Relaxed structures from a DFT study of Ni substituting for Ru at the coincidence interface of RuAl(110) with Si-terminated 3C-SiC(111)

They can include metastable forms and reference structures, such as a clean host or a free molecule. Learned potentials proposed many of the starting structures, and made any amorphous part.

A periodic cell (Al78C80NiRu77Si80), relaxed in r2SCAN with the first 66 atoms held:
316
Lattice="-8.9482 8.4365 0 -5.9655 -12.6547 0 -0.5415 -0.1772 22.9711" pbc="T T T"
Si -8.289 -10.577 20.204
Si -5.266 -9.76 20.234
Si -10.53 -8.459 20.198
Si -4.512 -6.818 20.2
Si -12.781 -6.377 20.186
Si -9.772 -5.571 20.23
Si -6.78 -4.674 20.187
Si -14.988 -4.277 20.176
Si -3.815 -3.89 20.176
Si -11.979 -3.455 20.225
Si -9.026 -2.583 20.207
Si -6.049 -1.75 20.206
Si -3.044 -0.958 20.249
Si -11.249 -0.465 20.199
Si -8.294 0.38 20.213
Si -5.274 1.254 20.211
Si -10.504 2.497 20.154
Si -7.533 3.328 20.23
Si -9.776 5.386 20.202
Si -7.515 -7.658 20.253
C -7.003 -9.369 20.807
C -9.242 -7.257 20.842
C -3.278 -5.556 20.793
C -11.516 -5.171 20.834
C -8.513 -4.281 20.769
C -5.529 -3.414 20.829
C -2.553 -2.675 20.818
C -10.742 -2.168 20.755
C -12.961 -0.067 20.777
C -10.011 0.809 20.804
C -7.011 1.589 20.839
C -9.258 3.713 20.79
C -6.299 4.602 20.774
C -8.579 6.693 20.828
C -6.235 -6.356 20.936
C -13.73 -3.068 20.883
C -7.768 -1.312 20.882
C -4.812 -0.457 20.858
C -1.851 0.372 20.894
C -4.04 2.533 20.858
Ru -6.372 -0.106 22.499
Ru -6.388 -4.475 22.636
Ru -15.377 -4.432 22.608
Ru -3.488 -0.151 22.619
Ru -9.481 -8.559 22.699
Ru -6.478 -8.618 22.744
Ru -3.326 -4.41 22.695
Ru -9.369 -4.341 22.678
Ru -9.439 -0.077 22.74
Al -11.008 1.851 22.734
Al -10.937 -6.439 22.801
Ru -12.351 -4.352 22.76
Al -4.968 -2.362 22.795
Al -2.024 -2.256 22.817
Al -10.909 -2.214 22.808
Al -7.884 -2.237 22.832
Al -7.847 1.945 22.787
Ru -6.439 4.141 22.818
Al -7.944 6.161 22.79
Al -7.885 -10.7 22.891
Al -7.975 -6.51 22.857
Al -4.991 -6.472 22.894
Al -13.923 -2.303 22.874
Ru -12.575 -0.149 22.872
Al -4.851 2.02 22.853
Ru -9.382 3.953 22.886
Al -7.375 -4.186 1.831
Al -4.396 -4.206 1.838
Ru -5.885 -2.088 1.839
Ru -8.906 2.177 1.819
Ru -8.888 6.319 1.835
Ru -5.91 -10.549 1.911
Al -10.326 -8.414 1.907
Al -7.418 -8.411 1.864
Ru -11.863 -6.305 1.899
Ru -8.903 -6.273 1.894
Ru -5.924 -6.305 1.935
Al -13.365 -4.204 1.899
Al -10.407 -4.171 1.912
Ru -11.877 -2.06 1.89
Ru -8.873 -2.088 1.86
Ru -2.94 -2.066 1.862
Al -10.336 0.017 1.907
Al -7.379 0.025 1.862
Al -4.427 0.017 1.854
Al -1.404 -0.002 1.889
Ru -11.874 2.098 1.906
Ru -5.882 2.124 1.854
Ru -2.898 2.095 1.906
Al -4.485 -8.423 1.989
Al -7.355 4.244 1.988
Al -10.462 4.251 1.953
Al -7.382 -10.547 4.037
Ru -8.873 -8.428 3.99
Ru -5.939 -8.426 4.03
Al -10.384 -6.311 4.018
Al -7.415 -6.304 4.027
Al -4.423 -6.318 4.045
Ru -14.857 -4.217 3.996
Ru -11.89 -4.2 3.998
Ru -8.886 -4.193 3.973
Ru -5.903 -4.195 3.967
Ru -2.959 -4.204 4.006
Al -13.376 -2.088 4.035
Al -10.388 -2.083 3.995
Al -7.396 -2.085 3.986
Al -4.409 -2.088 4.005
Al -1.443 -2.1 3.992
Ru -11.874 0.026 4.02
Ru -8.887 0.029 3.979
Ru -5.907 0.012 3.964
Ru -2.919 0.006 3.991
Al -10.38 2.129 4.014
Al -7.424 2.128 3.974
Al -4.411 2.116 4.002
Ru -8.914 4.233 3.995
Ru -5.89 4.224 3.997
Al -7.41 6.332 3.999
Al -10.374 -8.433 6.073
Al -7.409 -8.435 6.128
Al -4.431 -8.414 6.122
Ru -11.895 -6.314 6.114
Ru -8.894 -6.316 6.13
Al -13.392 -4.201 6.104
Al -10.387 -4.203 6.056
Al -7.414 -4.202 6.07
Al -4.426 -4.211 6.12
Ru -11.885 -2.076 6.136
Ru -8.915 -2.091 6.097
Ru -5.906 -2.111 6.104
Al -10.39 0.025 6.106
Al -7.41 0.007 6.077
Al -4.413 -0.004 6.076
Al -1.436 0.006 6.122
Ru -8.907 2.132 6.139
Ru -5.936 2.106 6.072
Ru -2.921 2.096 6.112
Al -10.397 4.228 6.114
Al -7.43 4.229 6.054
Ru -8.917 6.334 6.127
Ru -5.911 -10.532 6.174
Ru -5.929 -6.319 6.158
Ru -2.913 -2.105 6.155
Ru -11.877 2.139 6.154
Al -7.426 -2.112 8.139
Al -4.456 2.104 8.107
Ru -5.959 4.237 8.131
Ru -8.923 -8.443 8.194
Al -10.407 -6.328 8.209
Ru -5.959 -4.262 8.21
Ru -14.871 -4.232 8.249
Ru -11.869 -4.212 8.167
Ru -8.934 -4.225 8.162
Al -10.417 -2.066 8.229
Al -4.415 -2.145 8.236
Ru -8.899 0.03 8.201
Ru -5.893 -0.02 8.155
Ru -11.896 0.079 8.25
Al -7.392 2.108 8.233
Ru -8.883 4.254 8.231
Al -7.439 6.363 8.227
Al -7.426 -10.553 8.261
Ru -5.923 -8.39 8.264
Al -7.46 -6.344 8.303
Al -4.435 -6.306 8.297
Ru -2.917 -4.201 8.273
Al -13.344 -2.075 8.285
Al -1.431 -2.1 8.333
Ru -2.95 -0.037 8.256
Al -10.374 2.137 8.313
Al -10.503 -8.368 10.11
Al -7.458 -8.521 10.203
Ni -11.979 -6.296 10.229
Al -10.384 -4.157 10.222
Al -7.555 -4.226 10.197
Al -4.513 -4.213 10.16
Al -13.259 -4.114 10.183
Al -7.312 0.015 10.192
Al -10.409 0.069 10.233
Al -10.269 4.193 10.222
Al -7.368 4.237 10.184
Al -4.444 -8.449 10.286
Ru -8.876 -2.08 10.279
Ru -5.995 -2.139 10.269
Al -4.469 -0.154 10.279
Al -1.497 0.042 10.264
Ru -5.743 2.077 10.318
Ru -5.901 -10.564 10.386
Ru -9.108 -6.329 10.433
Ru -3.053 2.109 10.368
Ru -11.817 -2.069 10.458
Ru -8.789 2.065 10.53
Ru -11.984 2.2 10.646
Ru -6.121 -6.308 10.84
Ru -2.868 -2.295 10.847
Ru -8.749 6.504 10.756
Si -12.684 -6.364 12.488
Si -10.391 2.409 12.529
Si -8.269 -10.54 12.601
Si -5.347 -9.774 12.592
Si -4.493 -6.828 12.608
Si -9.741 -5.481 12.602
Si -14.982 -4.177 12.617
Si -3.835 -3.776 12.649
Si -11.983 -3.291 12.626
Si -9.025 -2.527 12.622
Si -6.06 -1.65 12.58
Si -11.306 -0.579 12.642
Si -5.339 1.33 12.616
Si -7.591 3.256 12.597
Si -10.53 -8.503 12.658
Si -7.556 -7.582 12.668
Si -6.774 -4.62 12.682
Si -3.103 -0.772 12.7
Si -8.324 0.488 12.655
Si -9.784 5.44 12.657
C -3.264 -5.503 13.13
C -8.494 6.729 13.148
C -6.262 -6.343 13.208
C -11.498 -5.054 13.204
C -2.566 -2.516 13.207
C -6.316 4.591 13.211
C -7.053 -9.276 13.296
C -9.291 -7.198 13.27
C -8.506 -4.227 13.295
C -5.539 -3.364 13.29
C -13.732 -2.983 13.322
C -7.781 -1.241 13.273
C -4.827 -0.383 13.286
C -13.029 -0.073 13.278
C -1.801 0.422 13.287
C -10.068 0.748 13.311
C -4.04 2.508 13.338
C -9.299 3.765 13.287
C -10.716 -2.165 13.409
C -7.046 1.659 13.377
Si -3.288 -5.537 15.104
Si -11.51 -5.083 15.12
Si -6.301 4.601 15.124
Si -8.521 6.71 15.116
Si -7.048 -9.296 15.178
Si -9.279 -7.201 15.176
Si -6.275 -6.365 15.158
Si -8.522 -4.237 15.175
Si -5.548 -3.388 15.169
Si -13.748 -2.984 15.184
Si -2.583 -2.545 15.156
Si -10.749 -2.151 15.233
Si -7.785 -1.271 15.168
Si -4.816 -0.414 15.173
Si -13.013 -0.056 15.164
Si -1.814 0.408 15.177
Si -10.034 0.781 15.179
Si -7.04 1.663 15.213
Si -4.047 2.509 15.203
Si -9.288 3.756 15.158
C -5.025 -5.103 15.736
C -11.03 4.187 15.744
C -6.537 -10.993 15.802
C -8.768 -8.88 15.826
C -5.789 -8.05 15.796
C -11.022 -6.78 15.76
C -8.011 -5.944 15.776
C -13.254 -4.691 15.764
C -10.257 -3.855 15.822
C -7.272 -2.975 15.796
C -4.3 -2.122 15.781
C -12.5 -1.733 15.819
C -1.312 -1.307 15.754
C -9.506 -0.884 15.833
C -6.534 -0.027 15.831
C -3.544 0.81 15.82
C -11.77 1.222 15.768
C -8.792 2.068 15.798
C -5.789 2.93 15.808
C -8.034 5.021 15.756
Si -6.539 -10.997 17.688
Si -8.772 -8.882 17.711
Si -5.784 -8.062 17.7
Si -11.023 -6.791 17.667
Si -8.018 -5.955 17.687
Si -5.035 -5.114 17.653
Si -13.253 -4.69 17.665
Si -10.263 -3.852 17.706
Si -7.279 -2.987 17.684
Si -4.302 -2.145 17.683
Si -12.497 -1.735 17.699
Si -1.32 -1.32 17.676
Si -9.513 -0.882 17.698
Si -6.536 -0.029 17.708
Si -3.551 0.807 17.704
Si -11.762 1.213 17.666
Si -8.777 2.061 17.68
Si -5.789 2.928 17.687
Si -11.025 4.172 17.656
Si -8.034 5.008 17.667
C -8.27 -10.59 18.323
C -5.28 -9.765 18.323
C -10.51 -8.468 18.3
C -7.504 -7.629 18.34
C -4.543 -6.794 18.301
C -12.767 -6.377 18.289
C -9.762 -5.549 18.318
C -6.764 -4.692 18.287
C -14.999 -4.264 18.291
C -3.807 -3.844 18.275
C -12.01 -3.441 18.313
C -9.001 -2.579 18.316
C -6.029 -1.727 18.32
C -3.055 -0.896 18.334
C -11.248 -0.468 18.293
C -8.269 0.374 18.323
C -5.278 1.237 18.324
C -10.517 2.478 18.27
C -7.525 3.314 18.308
C -9.77 5.424 18.284

A periodic cell (Al78C80NiRu77Si80), relaxed in r2SCAN with the first 66 atoms held:
316
Lattice="-8.9482 8.4365 0 -5.9655 -12.6547 0 -0.5415 -0.1772 22.9711" pbc="T T T"
Si -8.289 -10.577 20.204
Si -5.266 -9.76 20.234
Si -10.53 -8.459 20.198
Si -4.512 -6.818 20.2
Si -12.781 -6.377 20.186
Si -9.772 -5.571 20.23
Si -6.78 -4.674 20.187
Si -14.988 -4.277 20.176
Si -3.815 -3.89 20.176
Si -11.979 -3.455 20.225
Si -9.026 -2.583 20.207
Si -6.049 -1.75 20.206
Si -3.044 -0.958 20.249
Si -11.249 -0.465 20.199
Si -8.294 0.38 20.213
Si -5.274 1.254 20.211
Si -10.504 2.497 20.154
Si -7.533 3.328 20.23
Si -9.776 5.386 20.202
Si -7.515 -7.658 20.253
C -7.003 -9.369 20.807
C -9.242 -7.257 20.842
C -3.278 -5.556 20.793
C -11.516 -5.171 20.834
C -8.513 -4.281 20.769
C -5.529 -3.414 20.829
C -2.553 -2.675 20.818
C -10.742 -2.168 20.755
C -12.961 -0.067 20.777
C -10.011 0.809 20.804
C -7.011 1.589 20.839
C -9.258 3.713 20.79
C -6.299 4.602 20.774
C -8.579 6.693 20.828
C -6.235 -6.356 20.936
C -13.73 -3.068 20.883
C -7.768 -1.312 20.882
C -4.812 -0.457 20.858
C -1.851 0.372 20.894
C -4.04 2.533 20.858
Ru -6.372 -0.106 22.499
Ru -6.388 -4.475 22.636
Ru -15.377 -4.432 22.608
Ru -3.488 -0.151 22.619
Ru -9.481 -8.559 22.699
Ru -6.478 -8.618 22.744
Ru -3.326 -4.41 22.695
Ru -9.369 -4.341 22.678
Ru -9.439 -0.077 22.74
Al -11.008 1.851 22.734
Al -10.937 -6.439 22.801
Ru -12.351 -4.352 22.76
Al -4.968 -2.362 22.795
Al -2.024 -2.256 22.817
Al -10.909 -2.214 22.808
Al -7.884 -2.237 22.832
Al -7.847 1.945 22.787
Ru -6.439 4.141 22.818
Al -7.944 6.161 22.79
Al -7.885 -10.7 22.891
Al -7.975 -6.51 22.857
Al -4.991 -6.472 22.894
Al -13.923 -2.303 22.874
Ru -12.575 -0.149 22.872
Al -4.851 2.02 22.853
Ru -9.382 3.953 22.886
Al -7.367 -4.181 1.834
Al -4.392 -4.201 1.84
Ru -5.88 -2.08 1.836
Ru -8.9 2.183 1.821
Ru -8.884 6.323 1.837
Ru -5.904 -10.544 1.912
Al -10.323 -8.409 1.91
Al -7.414 -8.406 1.865
Ru -11.858 -6.305 1.901
Ru -8.897 -6.268 1.891
Ru -5.918 -6.299 1.932
Al -13.358 -4.201 1.902
Al -10.404 -4.169 1.912
Ru -11.873 -2.057 1.891
Ru -8.868 -2.083 1.861
Ru -2.933 -2.06 1.865
Al -10.334 0.022 1.902
Al -7.373 0.031 1.862
Al -4.422 0.023 1.854
Al -1.394 0.003 1.886
Ru -11.866 2.108 1.906
Ru -5.878 2.13 1.853
Ru -2.894 2.099 1.907
Al -4.477 -8.416 1.987
Al -7.348 4.25 1.993
Al -10.453 4.258 1.955
Al -7.37 -10.536 4.038
Ru -8.863 -8.42 3.992
Ru -5.923 -8.419 4.026
Al -10.373 -6.302 4.012
Al -7.396 -6.292 4.016
Al -4.411 -6.304 4.04
Ru -14.845 -4.207 4
Ru -11.88 -4.194 4.003
Ru -8.877 -4.181 3.971
Ru -5.889 -4.181 3.967
Ru -2.944 -4.192 4.006
Al -13.359 -2.08 4.039
Al -10.382 -2.074 3.997
Al -7.379 -2.073 3.989
Al -4.401 -2.075 4.009
Al -1.425 -2.091 4.002
Ru -11.863 0.037 4.02
Ru -8.881 0.041 3.97
Ru -5.895 0.025 3.966
Ru -2.903 0.016 3.984
Al -10.37 2.142 4.015
Al -7.409 2.138 3.982
Al -4.406 2.126 4.01
Ru -8.9 4.243 4.003
Ru -5.88 4.234 4.006
Al -7.404 6.339 3.997
Al -10.37 -8.421 6.08
Al -7.38 -8.424 6.116
Al -4.414 -8.403 6.123
Ru -11.886 -6.295 6.105
Ru -8.865 -6.299 6.108
Al -13.374 -4.184 6.114
Al -10.369 -4.186 6.059
Al -7.387 -4.175 6.054
Al -4.408 -4.187 6.112
Ru -11.863 -2.065 6.15
Ru -8.896 -2.068 6.093
Ru -5.887 -2.061 6.127
Al -10.372 0.044 6.105
Al -7.399 0.027 6.062
Al -4.393 0.016 6.064
Al -1.422 0.013 6.121
Ru -5.918 2.103 6.106
Ru -2.908 2.107 6.116
Ru -8.89 2.15 6.14
Al -10.384 4.245 6.118
Al -7.398 4.236 6.072
Ru -8.885 6.343 6.147
Ru -5.892 -10.524 6.17
Ru -5.905 -6.301 6.152
Ru -2.899 -2.089 6.151
Ru -11.864 2.154 6.154
Ru -8.89 -4.197 8.142
Al -7.418 -2.085 8.122
Ni -5.863 0.009 8.132
Al -4.434 2.133 8.111
Al -7.404 -10.545 8.248
Ru -8.876 -8.423 8.168
Al -10.359 -6.309 8.153
Ru -11.841 -4.184 8.172
Ru -5.931 -4.228 8.19
Al -4.381 -2.133 8.226
Al -10.374 -2.037 8.244
Ru -2.974 -0.028 8.246
Ru -8.843 0.062 8.191
Al -7.381 2.152 8.233
Ru -8.868 4.277 8.235
Ru -5.929 4.26 8.159
Ru -5.895 -8.378 8.261
Al -7.415 -6.321 8.283
Al -4.42 -6.29 8.299
Ru -14.863 -4.224 8.251
Ru -2.902 -4.193 8.278
Al -13.323 -2.064 8.285
Al -1.426 -2.086 8.338
Ru -11.867 0.098 8.25
Al -10.351 2.156 8.317
Al -7.395 6.384 8.288
Al -10.411 -8.423 10.108
Al -7.442 -8.5 10.199
Al -7.493 -4.187 10.185
Al -4.531 -4.188 10.166
Al -13.244 -4.112 10.188
Al -10.301 -4.069 10.199
Ru -5.97 -2.059 10.204
Al -10.378 0.085 10.229
Al -7.271 0.062 10.157
Al -10.253 4.217 10.228
Al -7.35 4.273 10.208
Al -4.418 -8.43 10.287
Ru -11.806 -6.295 10.349
Ru -8.815 -2.036 10.3
Al -4.442 -0.112 10.277
Al -1.496 0.053 10.256
Ru -5.745 2.067 10.288
Ru -3.003 2.107 10.339
Ru -5.881 -10.539 10.37
Ru -9.052 -6.292 10.372
Ru -11.805 -2.045 10.457
Ru -8.765 2.083 10.525
Ru -11.967 2.232 10.65
Ru -6.083 -6.293 10.831
Ru -2.895 -2.29 10.843
Ru -8.82 6.549 10.78
Si -6.069 -1.673 12.549
Si -10.4 2.404 12.528
Si -8.294 -10.54 12.598
Si -5.362 -9.772 12.587
Si -4.507 -6.831 12.611
Si -12.736 -6.387 12.554
Si -9.751 -5.511 12.579
Si -15.009 -4.199 12.622
Si -3.852 -3.788 12.649
Si -12 -3.299 12.617
Si -9.046 -2.544 12.623
Si -11.319 -0.587 12.634
Si -8.337 0.477 12.643
Si -5.357 1.329 12.609
Si -7.617 3.246 12.608
Si -10.564 -8.493 12.67
Si -7.589 -7.582 12.656
Si -6.786 -4.635 12.681
Si -3.122 -0.777 12.7
Si -9.811 5.432 12.664
C -3.278 -5.512 13.134
C -6.283 -6.356 13.206
C -11.512 -5.065 13.196
C -2.589 -2.523 13.21
C -6.348 4.571 13.245
C -8.525 6.715 13.171
C -7.071 -9.279 13.287
C -9.314 -7.208 13.292
C -8.524 -4.243 13.284
C -5.555 -3.375 13.286
C -13.754 -2.992 13.307
C -7.792 -1.255 13.252
C -4.847 -0.392 13.274
C -13.041 -0.078 13.275
C -1.822 0.42 13.288
C -10.078 0.739 13.304
C -4.065 2.509 13.334
C -9.321 3.758 13.296
C -10.733 -2.175 13.405
C -7.063 1.648 13.374
Si -3.299 -5.542 15.105
Si -11.52 -5.094 15.122
Si -6.319 4.588 15.147
Si -8.54 6.703 15.131
Si -7.06 -9.3 15.173
Si -9.293 -7.21 15.182
Si -6.287 -6.372 15.156
Si -8.535 -4.248 15.168
Si -5.56 -3.396 15.164
Si -13.762 -2.99 15.176
Si -2.598 -2.55 15.159
Si -10.762 -2.158 15.23
Si -7.796 -1.281 15.156
Si -4.83 -0.421 15.164
Si -13.024 -0.061 15.161
Si -1.829 0.406 15.176
Si -10.044 0.774 15.173
Si -7.053 1.654 15.211
Si -4.062 2.505 15.202
Si -9.303 3.751 15.165
C -5.036 -5.109 15.736
C -11.043 4.183 15.748
C -6.549 -10.997 15.798
C -8.779 -8.889 15.828
C -5.799 -8.056 15.794
C -11.036 -6.788 15.768
C -8.022 -5.951 15.778
C -13.266 -4.696 15.761
C -10.268 -3.863 15.818
C -7.285 -2.984 15.79
C -4.314 -2.127 15.779
C -12.512 -1.741 15.814
C -1.329 -1.31 15.759
C -9.516 -0.892 15.826
C -6.548 -0.037 15.826
C -3.559 0.805 15.816
C -11.779 1.216 15.767
C -8.804 2.061 15.797
C -5.802 2.918 15.816
C -8.051 5.015 15.769
Si -6.546 -10.999 17.686
Si -8.778 -8.888 17.711
Si -5.791 -8.066 17.698
Si -11.03 -6.794 17.671
Si -8.024 -5.958 17.687
Si -5.042 -5.117 17.651
Si -13.26 -4.692 17.665
Si -10.269 -3.856 17.704
Si -7.286 -2.991 17.68
Si -4.311 -2.148 17.681
Si -12.504 -1.738 17.696
Si -1.329 -1.322 17.678
Si -9.519 -0.887 17.694
Si -6.544 -0.034 17.704
Si -3.56 0.803 17.702
Si -11.768 1.21 17.664
Si -8.784 2.056 17.68
Si -5.797 2.922 17.692
Si -11.033 4.169 17.658
Si -8.044 5.004 17.674
C -8.277 -10.594 18.323
C -5.285 -9.768 18.322
C -10.516 -8.472 18.302
C -7.51 -7.633 18.34
C -4.548 -6.797 18.301
C -12.774 -6.379 18.291
C -9.767 -5.552 18.319
C -6.769 -4.695 18.286
C -15.005 -4.266 18.29
C -3.814 -3.847 18.275
C -12.015 -3.444 18.312
C -9.007 -2.583 18.313
C -6.037 -1.731 18.319
C -3.063 -0.898 18.334
C -11.253 -0.472 18.291
C -8.276 0.37 18.322
C -5.285 1.231 18.325
C -10.524 2.475 18.27
C -7.533 3.31 18.31
C -9.779 5.422 18.287
